* tetragonal Hf0.5Zr0.5O2:Ge (P42/nmc, Ge at 6.25% of cations), epitaxially strained to the (001) plane of the polar phase at +2% biaxial strain, in its own lowest-energy orientation, single Hf15Zr15Ge2O64 SQS: DFT-LDA (remark: the same calculation in r2SCAN+rVV10 missed its lab check; the tetragonal cell is distorted, and is tetragonal only on average) energy referenced to the polar Pca21 film -7.3 meV per formula unit
* antipolar orthorhombic (Pbca) Hf0.5Zr0.5O2 with La on 6.25% of the cation sites and compensating vacancies on 1.56% of the O sites, clamped to the polar phase's (111) plane at 0% biaxial strain, in its own lowest orientation, one quasi-random Hf15Zr15La2O63 cell: GGA-PBEsol (remark: not checked against measurements) energy referenced to the polar Pca21 film -7.5 meV per formula unit
* P42/nmc tetragonal modification of Hf0.5Zr0.5O2, epitaxially strained to the (111) plane of the polar phase at -2% biaxial strain, in its own lowest-energy orientation, single Hf16Zr16O64 SQS: r2SCAN+rVV10 (remark: this method missed its lab check; the tetragonal cell is distorted, and is tetragonal only on average) energy referenced to the polar Pca21 film 23.4 meV per formula unit
* tetragonal P42/nmc ZrO2 with Y substituting 6.25% of the cation sites and charge-compensating vacancies on 1.56% of the O sites, epitaxially strained to the (001) plane of the polar phase at 0% biaxial strain, in its own lowest-energy orientation, single Zr30Y2O63 SQS: GGA-PBEsol (remark: the same calculation in r2SCAN+rVV10 missed its lab check) energy referenced to the polar Pca21 film 9.6 meV per formula unit